1. rhombohedral Sn3TeSe8 [R-3m, rhombohedral]: r2SCAN+rVV10 mean Bader basin volume (Sn) 16.8 Å³, mean Bader basin volume (Te) 21.6 Å³, mean Bader basin volume (Se) 31.5 Å³